When the Cu-Zn compound CuZn (space group Pm-3m) (under uniaxial tension along [111], all other stress components relaxed) is calculated with r2SCAN (remark: past the first instability in r2SCAN), the min. phonon freq. (5% tensile strain, small-supercell q-points, excl. Γ acoustic modes, imaginary if < 0) is -0.69 THz, the min. phonon freq. (10% tensile strain, small-supercell q-points, excl. Γ acoustic modes, imaginary if < 0) is -1.37 THz and the min. phonon freq. (15% tensile strain, small-supercell q-points, excl. Γ acoustic modes, imaginary if < 0) is -1.81 THz. We ran r2SCAN on ZrN (zirconium nitride) (space group Fm-3m) (under (110)[001] shear, all other stress components relaxed) and found that its min. phonon freq. (24.5% shear strain, small-supercell q-points, excl. Γ acoustic modes, imaginary if < 0) is 2.88 THz. When PtAl2 (space group Fm-3m) (fluorite-type structure, in uniaxial strain normal to (100), lateral lattice held) is calculated with r2SCAN, the min. phonon freq. (24% tensile strain, small-supercell q-points, excl. Γ acoustic modes, imaginary if < 0) is 0.23 THz. We ran r2SCAN on RuO2 (ruthenium oxide) (space group P4_2/mnm) (rutile type, tensile loading in the [100] direction, transverse and shear stresses relaxed) (remark: run without spin, though a magnetic state lies lower at the highest stress) and found that its min. phonon freq. (15% tensile strain, small-supercell q-points, excl. Γ acoustic modes, imaginary if < 0) is 1.99 THz. When the Nb-Al compound NbAl3 (space group I4/mmm) (D0₂₂ type, tensile loading along [100] superimposed on 8 GPa hydrostatic pressure held fixed, remaining stresses relaxed, stress and strain referred to the pressurized reference state) is calculated with r2SCAN, the min. phonon freq. (10% tensile strain, small-supercell q-points, excl. Γ acoustic modes, imaginary if < 0) is 3.45 THz and the min. phonon freq. (12.5% tensile strain, small-supercell q-points, excl. Γ acoustic modes, imaginary if < 0) is 2.83 THz. We ran r2SCAN on HfN (hafnium nitride) (space group Fm-3m) (under uniaxial tension along [110], all other stress components relaxed) (remark: past the first instability in r2SCAN) and found that its min. phonon freq. (20% tensile strain, small-supercell q-points, excl. Γ acoustic modes, imaginary if < 0) is -0.31 THz and its min. phonon freq. (22.5% tensile strain, small-supercell q-points, excl. Γ acoustic modes, imaginary if < 0) is -1.75 THz. When Si2N2O (space group Cmc21) (sinoite structure, axes c < b < a, in shear on (100) along [001], other stresses relaxed) is calculated with r2SCAN, the min. phonon freq. (31.5% shear strain, small-supercell q-points, excl. Γ acoustic modes, imaginary if < 0) is 4.13 THz. When Au (space group Fm-3m) (under uniaxial tension along [100], all other stress components relaxed) is calculated with r2SCAN (remark: past the first instability in r2SCAN), the min. phonon freq. (7.5% tensile strain, small-supercell q-points, excl. Γ acoustic modes, imaginary if < 0) is 0.91 THz.